## Nb3MoCN2 in I4mm, neutral Nb vacancy (5-fold site), 35-atom cell, from the pure elements
PET-MAD-S 1.6 (machine-learned potential) results
formation energy: 2.24 eV

## rocksalt zirconium monoarsenide, neutral arsenic vacancy (V_As), supercell size: 32 atoms, chemical potential limit: Zr-rich
LDA results
formation energy: 0.52 eV

## Ge2SSe, neutral Se vacancy in a sheet, 32-atom cell, from the pure elements
PBE results
formation energy: 1.96 eV

## IrCo₃Si₄ in #146, neutral cobalt vacancy (V_Co), 32-atom supercell, elemental reference states
PBEsol results
formation energy: 1.38 eV

## t-hafnium dioxide, neutral oxygen vacancy (V_O), supercell size: 24 atoms, chemical potential limit: Hf-rich
PBEsol results
formation energy: 0.89 eV

## Ti3C2Si in P63/mmc, neutral Si vacancy, 48-atom cell, from the pure elements
LDA results
remark: doubtful: it includes the strain energy of another functional's geometry
formation energy: 2.52 eV

## B2 CoFe, neutral iron on the cobalt site (Fe_Co), supercell size: 32 atoms, chemical potential limit: Co-rich
PET-OMat-S (machine-learned potential) results
formation energy: 0.11 eV

## tetragonal palladium monoxide, neutral oxygen self-interstitial (Oᵢ), supercell size: 32 atoms, chemical potential limit: Pd-rich
r²SCAN results
remark: doubtful: it includes the strain energy of another functional's geometry
formation energy: 3.12 eV

## TiZrN2 in P4/mmm, neutral O interstitial, 32-atom cell, from the pure elements
PBEsol results
formation energy: -0.04 eV

## GaAl₂B₃N₆ in #8, neutral aluminum vacancy (V_Al) (4-fold site), 36-atom supercell, elemental reference states
r²SCAN+D4 results
remark: doubtful: it includes the strain energy of another functional's geometry
formation energy: 6.10 eV

## Ti₂Ni₂AlP in #160, neutral titanium vacancy (V_Ti) (4-fold site), 24-atom supercell, elemental reference states
PBE results
formation energy: 3.11 eV

## Ti3HfCN3 in R3m, neutral Ti-on-Hf antisite, 32-atom cell, from the pure elements
PBE results
formation energy: -0.13 eV

## niobium(IV) selenide, neutral niobium vacancy (V_Nb) in a sheet, supercell size: 36 atoms, chemical potential limit: Se-rich
PBE results
formation energy: 1.11 eV

## ZrTa₃Si₂ in #26, neutral tantalum vacancy (V_Ta) (next to 4 Si, 7 Ta and 4 Zr), 24-atom supercell, elemental reference states
PET-MAD-S 1.6 (machine-learned potential) results
formation energy: 3.14 eV

## Ge₁₁Si in #1, neutral germanium vacancy (V_Ge) (site 5 of 11), supercell size: 24 atoms, chemical potential limit: Si-rich
LDA results
remark: doubtful: it includes the strain energy of another functional's geometry
formation energy: 2.95 eV

## beta-trisilicon tetranitride, neutral silicon vacancy (V_Si), supercell size: 42 atoms, chemical potential limit: Si-rich
SCAN results
remark: doubtful: it includes the strain energy of another functional's geometry
formation energy: 11.98 eV

## Ge₉Sn in #160, neutral germanium vacancy (V_Ge) (site 4 of 9), supercell size: 30 atoms, chemical potential limit: Sn-rich
r²SCAN results
remark: doubtful: it includes the strain energy of another functional's geometry
formation energy: 3.01 eV

## Nb₂WCN₂ in #156, neutral tungsten vacancy (V_W), 24-atom supercell, elemental reference states
RPBE results
remark: doubtful: it includes the strain energy of another functional's geometry
formation energy: 4.75 eV

## defect chalcopyrite cadmium selenogallate in #82, neutral cadmium vacancy (V_Cd), (001) biaxial strain ε = +3%, 35-atom cell, relative to the pure elements
r²SCAN results
remark: doubtful: it includes the strain energy of another functional's geometry
formation energy: 3.49 eV

## HgZnTe₂ in #156, neutral tellurium on the zinc site (Te_Zn) (site 3 of 3), 36-atom supercell, elemental reference states
PBE+D3(BJ) results
remark: doubtful: it includes the strain energy of another functional's geometry
formation energy: 1.86 eV

## Cd₂TeSe in #115, neutral tellurium vacancy (V_Te), 32-atom supercell, elemental reference states
r²SCAN results
formation energy: 2.63 eV

## BiSbTe3, neutral Te-on-Bi antisite in a sheet, 20-atom cell, from the pure elements
r²SCAN results
remark: doubtful: it includes the strain energy of another functional's geometry
formation energy: 1.34 eV

## ZrSiS in P4/nmm, neutral S interstitial, under -2.4% of biaxial strain in the (001) plane, 24-atom cell, from the pure elements
LAK results
remark: doubtful: it includes the strain energy of another functional's geometry
formation energy: 6.82 eV

## La2Si3O9 in P63/m, neutral La vacancy, 28-atom cell, from the pure elements
PBE results
remark: doubtful: it includes the strain energy of another functional's geometry
formation energy: 14.76 eV